DFT results

We ran rSCAN on Al$_{4}$P$_{3}$As [P-4m2] and found that its volume is 21.1 Å³ per atom.

We ran MACE-MPA-0 (machine-learned potential) on sodium indate (NaInO$_{2}$) [R-3m] and found that its volume is 12.9 Å³ per atom.